Relaxed structures from a DFT study of C on As's site at the Al core of the 30° Shockley partial in AlAs (F-43m)

They can include metastable forms and reference structures, such as a clean host or a free molecule. Learned potentials proposed many of the starting structures, and made any amorphous part.

The defect in the dipole's cell (Al288As287C, net moment 1 μB), relaxed in r2SCAN:
576
Lattice="21.4726 -19.6914 0.9582 20.3661 19.6914 -0.876 0 0 16.0645" pbc="T T T"
As 12.511 9.434 -0.377
Al 28.773 10.227 -0.317
Al 14.841 10.267 -0.264
As 14.858 12.74 -0.253
As 17.215 6.15 -0.203
As 24.186 6.131 -0.173
Al 26.498 6.946 -0.228
Al 19.542 6.956 -0.17
As 19.512 9.413 -0.185
As 26.466 9.402 -0.234
Al 21.834 10.225 -0.181
Al 17.202 13.524 -0.161
Al 24.148 13.498 -0.178
As 21.946 2.855 -0.088
Al 17.286 3.694 -0.135
Al 24.257 3.674 -0.112
As 21.834 12.683 -0.146
As 17.27 15.981 -0.073
As 24.17 15.957 -0.102
Al 19.598 16.813 -0.05
Al 15.239 0.42 0.041
Al 22.076 0.399 0.035
As 12.994 -0.46 0.127
Al 26.915 -2.865 0.232
Al 13.017 -2.925 0.28
As 29.341 -6.953 0.387
As 31.693 -3.605 0.38
Al 10.746 -6.313 0.463
Al 31.669 -6.081 0.48
As 10.78 -3.9 0.469
As 8.404 -7.021 0.59
Al 6.102 -2.904 0.709
Al 34.046 -2.8 0.823
As 6.144 -0.429 0.848
As 41.215 -0.412 1.036
Al 3.902 0.442 0.954
As 34.199 -0.354 1.08
Al 38.89 0.413 1.072
As 4.232 2.885 1.204
Al 6.591 3.687 1.272
Al 34.551 3.699 1.41
As 6.651 6.147 1.373
As 34.588 6.161 1.49
As 32.237 2.995 1.624
Al 8.997 6.938 1.555
Al 29.965 6.983 1.643
Al 11.344 10.272 1.613
As 11.438 2.823 1.665
As 13.704 6.148 1.709
As 29.945 9.433 1.668
As 9.594 -0.615 1.758
Al 13.762 3.688 1.785
Al 27.731 3.674 1.828
As 20.707 6.135 1.846
As 27.667 6.135 1.768
Al 23.026 6.948 1.836
Al 16.034 6.973 1.788
As 16.013 9.436 1.759
As 22.993 9.405 1.824
Al 18.346 10.239 1.818
Al 25.308 10.217 1.783
As 25.299 12.673 1.814
As 30.079 -0.443 1.942
As 18.458 2.866 1.897
As 25.426 2.854 1.896
Al 20.778 3.678 1.909
As 18.357 12.698 1.85
Al 20.681 13.515 1.868
Al 23.052 16.805 1.931
As 23.27 -0.423 2.043
Al 25.58 0.399 2.009
As 20.733 15.976 1.952
As 16.309 -0.413 2.104
Al 11.784 0.406 2.054
Al 18.614 0.413 2.06
As 18.733 -16.822 2.183
Al 21.053 -15.995 2.155
As 21.134 -13.534 2.24
As 21.083 -3.692 2.183
Al 16.441 -2.871 2.211
Al 23.401 -2.878 2.187
Al 16.522 -12.706 2.293
Al 23.457 -12.713 2.251
As 23.487 -10.251 2.281
As 16.53 -10.246 2.326
Al 18.843 -9.428 2.281
Al 25.815 -9.435 2.326
As 18.823 -6.968 2.267
As 25.81 -6.974 2.299
Al 14.183 -6.169 2.349
Al 21.14 -6.151 2.25
As 14.142 -3.708 2.308
As 28.098 -3.695 2.28
Al 30.424 -2.845 2.315
Al 32.232 0.632 2.261
Al 28.138 -6.153 2.371
Al 9.565 -3.019 2.396
As 30.494 -10.276 2.47
Al 11.897 -9.458 2.461
As 11.882 -7.009 2.494
As 32.837 -6.943 2.519
Al 7.242 -6.212 2.611
Al 35.178 -6.143 2.724
As 7.255 -3.759 2.667
Al 7.492 0.414 2.737
As 35.23 -3.685 2.815
Al 37.584 -2.882 2.901
As 2.813 -0.42 2.962
Al 0.512 0.419 3.008
As 37.792 -0.429 3.09
Al 35.49 0.376 3.126
As 7.814 2.824 3.266
As 35.654 2.851 3.412
Al 33.442 6.973 3.522
Al 10.184 3.595 3.607
As 10.179 6.079 3.592
As 12.51 9.423 3.645
Al 31.147 3.811 3.663
As 31.109 6.244 3.654
Al 12.508 6.948 3.697
Al 28.786 10.23 3.694
As 14.943 2.863 3.834
As 28.891 2.853 3.828
As 17.206 6.147 3.814
As 24.197 6.132 3.84
Al 19.536 6.955 3.846
Al 26.509 6.952 3.782
As 19.511 9.415 3.829
As 26.475 9.409 3.778
Al 14.844 10.247 3.764
Al 21.834 10.23 3.834
As 14.862 12.711 3.79
Al 24.16 13.51 3.836
As 21.954 2.857 3.925
Al 17.274 3.686 3.885
Al 24.264 3.673 3.899
As 21.841 12.693 3.867
Al 17.197 13.517 3.864
As 24.213 15.976 3.911
Al 22.11 0.402 4.044
Al 28.999 0.378 3.986
As 17.249 15.977 3.955
Al 19.58 16.805 3.974
As 19.806 -0.417 4.06
As 26.697 -0.427 4.06
Al 15.086 0.413 4.079
As 22.205 -16.813 4.159
Al 17.589 -16.002 4.211
Al 24.539 -15.986 4.174
As 17.611 -3.697 4.215
As 24.577 -3.699 4.219
Al 19.919 -2.874 4.183
As 12.748 -0.427 4.19
As 17.664 -13.535 4.29
As 24.62 -13.526 4.263
Al 19.978 -12.711 4.256
Al 26.954 -12.71 4.329
As 19.999 -10.248 4.288
As 26.993 -10.244 4.347
Al 15.378 -9.437 4.346
Al 22.319 -9.43 4.286
As 15.357 -6.981 4.34
As 22.306 -6.97 4.268
Al 17.665 -6.155 4.277
Al 24.631 -6.157 4.294
Al 12.959 -2.884 4.301
Al 26.901 -2.875 4.255
As 13.075 -10.271 4.432
As 29.344 -6.949 4.403
As 31.705 -3.59 4.394
Al 29.328 -9.425 4.454
Al 10.692 -6.155 4.487
Al 31.674 -6.078 4.495
As 10.647 -3.663 4.5
As 8.399 -7.005 4.604
Al 6.17 -2.901 4.72
Al 34.082 -2.845 4.833
As 6.416 -0.432 4.815
Al 4.067 0.412 4.939
Al 32.294 0.651 4.867
As 41.196 -0.422 5.083
Al 38.9 0.415 5.144
As 34.438 -0.435 5.227
As 4.254 2.869 5.21
Al 6.605 3.676 5.27
As 6.658 6.141 5.377
Al 34.571 3.743 5.456
As 34.598 6.191 5.52
As 32.284 2.981 5.642
Al 9 6.939 5.564
Al 11.343 10.276 5.629
As 11.395 2.793 5.707
As 13.692 6.129 5.732
Al 29.96 7.001 5.684
As 29.943 9.446 5.694
Al 13.739 3.662 5.812
Al 27.721 3.682 5.82
As 27.665 6.142 5.785
Al 23.028 6.945 5.847
Al 16.026 6.961 5.81
As 16.01 9.426 5.788
As 22.992 9.403 5.836
Al 18.344 10.233 5.835
Al 25.308 10.211 5.796
As 25.294 12.667 5.831
As 18.464 2.866 5.907
As 25.42 2.855 5.915
Al 20.783 3.678 5.921
As 20.71 6.135 5.859
As 18.359 12.693 5.869
Al 20.683 13.514 5.883
Al 23.057 16.81 5.935
As 30.295 -0.363 5.985
Al 18.63 0.412 6.042
As 20.737 15.975 5.963
As 16.331 -0.419 6.056
As 23.251 -0.424 6.081
Al 25.553 0.399 6.056
As 18.732 -16.816 6.212
Al 21.052 -15.989 6.179
As 21.082 -3.692 6.207
Al 16.442 -2.877 6.21
Al 23.4 -2.879 6.21
As 21.134 -13.527 6.258
Al 16.536 -12.694 6.316
Al 23.456 -12.702 6.27
As 16.534 -10.237 6.35
As 23.49 -10.241 6.298
Al 18.847 -9.423 6.303
Al 25.819 -9.425 6.345
As 18.823 -6.964 6.29
As 25.821 -6.961 6.316
Al 14.188 -6.176 6.348
Al 21.14 -6.15 6.272
As 14.144 -3.717 6.284
As 28.127 -3.67 6.292
Al 30.455 -2.799 6.334
Al 11.656 0.392 6.272
Al 11.903 -9.471 6.442
As 11.887 -7.02 6.44
Al 28.152 -6.135 6.387
As 30.495 -10.275 6.485
As 32.835 -6.937 6.539
Al 7.238 -6.226 6.637
Al 9.536 -3.014 6.631
As 7.232 -3.777 6.718
Al 35.178 -6.147 6.76
As 35.22 -3.687 6.865
Al 37.574 -2.881 6.939
As 2.844 -0.413 6.921
Al 0.536 0.418 7.006
Al 7.36 0.44 6.955
As 37.774 -0.424 7.166
As 9.536 -0.606 7.251
Al 35.487 0.431 7.294
As 7.776 2.861 7.301
As 35.661 2.887 7.461
Al 10.162 3.616 7.636
As 10.172 6.095 7.611
Al 33.44 6.986 7.551
Al 31.132 3.743 7.656
As 31.124 6.194 7.67
Al 12.505 6.957 7.714
As 12.511 9.434 7.662
Al 28.775 10.223 7.717
As 14.966 2.863 7.846
As 28.863 2.885 7.842
As 17.215 6.15 7.829
Al 26.501 6.944 7.801
As 19.512 9.413 7.845
As 26.467 9.4 7.796
Al 21.834 10.225 7.848
Al 14.843 10.262 7.79
As 14.861 12.731 7.829
As 21.949 2.856 7.944
Al 17.286 3.694 7.896
Al 24.26 3.673 7.918
As 24.189 6.13 7.858
Al 19.542 6.956 7.86
As 21.834 12.683 7.882
Al 17.203 13.521 7.882
Al 24.148 13.498 7.852
As 24.169 15.957 7.927
Al 29.069 0.443 7.951
As 17.269 15.978 7.973
Al 19.598 16.81 7.992
As 19.768 -0.413 8.085
As 26.766 -0.413 8.062
Al 15.239 0.419 8.072
Al 22.082 0.4 8.072
As 22.214 -16.813 8.174
Al 17.605 -15.994 8.249
Al 24.548 -15.987 8.182
As 17.593 -3.69 8.233
As 24.594 -3.688 8.235
Al 19.905 -2.87 8.201
As 12.993 -0.46 8.158
As 17.671 -13.53 8.314
As 24.624 -13.526 8.271
Al 19.984 -12.707 8.278
Al 26.961 -12.717 8.34
As 20.006 -10.245 8.306
Al 22.326 -9.425 8.305
As 22.316 -6.964 8.285
Al 17.653 -6.15 8.296
Al 24.641 -6.148 8.311
Al 13.017 -2.925 8.311
Al 26.922 -2.866 8.268
As 26.996 -10.249 8.362
Al 15.368 -9.431 8.367
As 15.341 -6.971 8.36
As 29.343 -6.947 8.421
As 31.689 -3.588 8.423
As 13.055 -10.247 8.456
Al 29.329 -9.424 8.47
Al 10.746 -6.314 8.492
Al 31.671 -6.072 8.516
As 10.78 -3.9 8.499
As 8.405 -7.024 8.622
Al 6.101 -2.904 8.739
Al 34.052 -2.837 8.886
As 6.144 -0.429 8.879
Al 3.903 0.444 8.985
As 41.232 -0.416 9.109
Al 38.914 0.408 9.195
As 4.232 2.888 9.235
As 34.308 -0.407 9.31
Al 6.592 3.691 9.303
As 6.653 6.153 9.405
Al 34.584 3.718 9.527
As 34.595 6.174 9.544
Al 8.999 6.947 9.588
Al 11.348 10.291 9.648
As 11.439 2.822 9.697
As 32.258 3.02 9.683
As 13.705 6.147 9.743
Al 29.964 6.987 9.693
As 29.945 9.436 9.708
As 9.594 -0.615 9.785
Al 13.762 3.687 9.818
As 27.665 6.143 9.805
Al 16.036 6.967 9.824
As 16.018 9.428 9.802
Al 25.308 10.217 9.812
As 25.299 12.673 9.843
As 18.457 2.866 9.927
As 25.423 2.856 9.933
Al 20.777 3.679 9.939
Al 27.721 3.686 9.864
As 20.707 6.135 9.876
Al 23.025 6.948 9.865
As 22.993 9.405 9.853
Al 18.35 10.234 9.852
As 18.365 12.692 9.886
Al 20.687 13.51 9.902
As 30.137 -0.411 10.036
As 20.741 15.969 9.986
Al 23.058 16.803 9.964
As 16.307 -0.413 10.135
As 23.278 -0.419 10.084
Al 11.784 0.406 10.085
Al 18.612 0.412 10.09
Al 25.591 0.402 10.061
Al 32.297 0.651 10.142
As 18.744 -16.822 10.242
Al 21.062 -15.992 10.201
As 21.085 -3.69 10.216
Al 16.44 -2.871 10.243
Al 23.405 -2.875 10.222
As 21.139 -13.53 10.277
Al 16.533 -12.7 10.339
Al 23.463 -12.707 10.287
As 23.493 -10.245 10.315
Al 18.846 -9.425 10.317
As 18.825 -6.966 10.3
As 25.821 -6.963 10.333
Al 21.142 -6.148 10.284
As 14.141 -3.708 10.339
As 28.121 -3.674 10.316
As 16.533 -10.242 10.362
Al 25.822 -9.425 10.36
Al 14.183 -6.169 10.38
Al 28.152 -6.135 10.408
Al 9.565 -3.018 10.425
Al 30.459 -2.837 10.397
As 30.499 -10.264 10.504
Al 11.897 -9.458 10.49
As 11.882 -7.008 10.524
As 32.845 -6.918 10.556
Al 7.242 -6.211 10.641
As 7.255 -3.758 10.697
Al 35.174 -6.084 10.794
Al 7.495 0.416 10.766
As 35.208 -3.612 10.931
Al 37.578 -2.874 10.945
As 2.835 -0.423 11.001
Al 0.54 0.417 11.059
As 37.712 -0.419 11.182
As 7.816 2.827 11.296
As 35.652 2.794 11.508
Al 35.349 0.27 11.562
Al 10.186 3.597 11.638
As 10.181 6.083 11.624
Al 33.439 6.99 11.563
Al 31.14 3.789 11.724
As 31.116 6.225 11.699
Al 12.51 6.952 11.728
As 12.512 9.429 11.675
Al 28.783 10.237 11.728
As 17.209 6.141 11.847
Al 26.502 6.958 11.816
As 26.472 9.414 11.811
Al 14.844 10.256 11.798
As 14.867 12.723 11.826
As 14.943 2.861 11.866
As 28.878 2.872 11.871
Al 17.275 3.682 11.917
Al 24.256 3.678 11.932
As 24.191 6.136 11.872
Al 19.538 6.953 11.879
As 19.515 9.412 11.862
Al 21.837 10.228 11.866
As 21.846 12.689 11.899
Al 17.205 13.519 11.896
Al 24.163 13.508 11.869
As 24.218 15.974 11.943
As 21.949 2.858 11.956
As 17.259 15.971 11.987
Al 19.587 16.798 12.006
As 19.801 -0.417 12.091
As 26.736 -0.417 12.106
Al 15.084 0.412 12.11
Al 22.102 0.404 12.074
Al 29.038 0.413 12.067
As 22.22 -16.812 12.199
Al 24.549 -15.981 12.209
As 17.61 -3.696 12.247
Al 19.917 -2.873 12.215
As 12.746 -0.427 12.222
Al 17.583 -16.027 12.274
As 17.661 -13.552 12.332
As 24.628 -13.519 12.297
Al 19.974 -12.717 12.293
As 19.999 -10.251 12.322
Al 22.32 -9.429 12.319
As 22.31 -6.967 12.301
Al 17.664 -6.154 12.31
Al 24.636 -6.152 12.326
As 24.585 -3.692 12.252
Al 12.958 -2.883 12.332
Al 26.911 -2.87 12.291
Al 26.962 -12.698 12.362
As 27.006 -10.229 12.38
Al 15.377 -9.434 12.381
As 15.356 -6.978 12.372
As 29.375 -6.912 12.435
As 31.798 -3.5 12.44
As 13.07 -10.259 12.466
Al 29.343 -9.396 12.486
Al 10.691 -6.153 12.517
Al 31.711 -6.005 12.528
As 10.646 -3.66 12.531
As 8.397 -7 12.637
Al 6.174 -2.901 12.752
As 6.431 -0.433 12.847
Al 34.155 -2.401 12.926
Al 4.086 0.413 12.973
As 41.208 -0.431 13.118
Al 32.605 0.489 13.138
C 34.371 -0.402 13.195
Al 38.905 0.387 13.181
As 4.263 2.87 13.243
Al 6.611 3.68 13.302
As 6.663 6.145 13.409
Al 34.584 3.776 13.502
As 34.589 6.216 13.558
Al 9.004 6.946 13.595
As 11.395 2.793 13.738
As 32.322 2.899 13.651
Al 29.955 7.003 13.717
As 29.94 9.448 13.724
Al 11.348 10.29 13.655
Al 13.739 3.662 13.844
As 13.693 6.129 13.762
As 27.658 6.15 13.818
Al 16.028 6.958 13.84
As 16.015 9.422 13.813
Al 25.307 10.213 13.831
As 18.463 2.865 13.941
As 25.41 2.858 13.945
Al 27.707 3.693 13.865
As 20.708 6.135 13.893
Al 23.026 6.947 13.882
As 22.992 9.403 13.871
Al 18.347 10.231 13.867
As 18.366 12.689 13.899
As 25.294 12.668 13.866
Al 20.689 13.51 13.916
As 30.391 -0.36 14.017
Al 20.781 3.678 13.955
As 20.745 15.969 13.994
Al 23.062 16.807 13.966
As 16.328 -0.419 14.088
As 23.243 -0.424 14.105
Al 18.626 0.411 14.073
Al 25.542 0.401 14.081
Al 21.058 -15.99 14.215
As 21.08 -3.692 14.238
Al 16.44 -2.876 14.242
Al 23.398 -2.878 14.241
As 18.75 -16.838 14.253
As 21.136 -13.529 14.292
Al 23.458 -12.701 14.302
As 23.493 -10.239 14.33
Al 18.846 -9.423 14.335
As 18.823 -6.965 14.322
As 25.826 -6.957 14.347
Al 21.14 -6.15 14.303
As 14.142 -3.715 14.317
As 28.133 -3.663 14.326
Al 11.656 0.392 14.305
Al 16.533 -12.692 14.351
As 16.533 -10.236 14.382
Al 25.822 -9.421 14.376
Al 14.187 -6.174 14.38
Al 28.159 -6.129 14.417
Al 30.468 -2.806 14.356
As 30.5 -10.265 14.514
Al 11.896 -9.462 14.476
As 11.884 -7.014 14.472
As 32.84 -6.92 14.563
Al 7.237 -6.223 14.671
Al 9.537 -3.013 14.665
Al 35.163 -6.076 14.755
As 7.232 -3.775 14.753
As 35.21 -3.598 14.852
As 2.859 -0.416 14.949
Al 35.25 0.276 14.909
Al 37.577 -2.863 14.958
Al 0.555 0.416 15.026
Al 7.364 0.44 14.991
As 37.651 -0.407 15.134
As 9.538 -0.606 15.289
As 7.778 2.861 15.334
As 35.632 2.771 15.44
As 10.172 6.096 15.641
Al 33.427 6.999 15.584
Al 10.163 3.616 15.668
Al 31.142 3.709 15.67
As 31.123 6.171 15.682
Al 12.506 6.957 15.743
As 14.965 2.863 15.879
As 28.862 2.873 15.86
Al 29.069 0.427 15.958
As 19.764 -0.414 16.115
As 26.756 -0.413 16.068
As 22.224 -16.816 16.205
Al 24.554 -15.987 16.214
Al 19.903 -2.871 16.232
Al 17.557 -16.031 16.256
As 17.657 -13.556 16.34
As 24.626 -13.527 16.303
Al 19.97 -12.72 16.307
As 20 -10.255 16.336
Al 22.32 -9.431 16.335
As 22.312 -6.969 16.315
Al 17.652 -6.15 16.327
Al 24.637 -6.152 16.34
As 17.592 -3.69 16.265
As 24.589 -3.692 16.264
Al 26.962 -12.718 16.371
As 26.995 -10.251 16.393
Al 15.365 -9.429 16.398
As 15.339 -6.97 16.392
As 13.049 -10.236 16.487
Al 29.328 -9.427 16.501
